Calculated properties

crystal  symmetry  system  method  remark  result
Ag2 Au2 Mg1  C2/m  -  DFT-r2SCAN  -  mean atomic volume 17.4 Å^3/atom
C12H12Fe2O8S2  P-1  57Fe Mössbauer spectrum  r2SCAN+rVV10  -  mean IS (rel. to alpha-iron) -0.21 mm/s
RbTbMo2O8  P-3m1  -  r2SCAN shifted to the HSE06 gap  4f levels left out  photon energy at which the direct absorption coefficient reaches 1 μm⁻¹ 5.63 eV; calculated onset–gap separation (E_onset − E_gap) 0.08 eV; photon energy at which the direct absorption coefficient reaches 10 μm⁻¹ 5.76 eV; direct absorption coefficient at 589 nm 0.00 per μm; ideal solar cell efficiency for a 0.5 μm thick absorber with direct absorption only 0.0 %
Ir4 Mg3 Si1  I4/mmm  -  DFT-r2SCAN  -  wavelength at the reflectance minimum 680 nm; reflectivity at the dip wavelength 42 %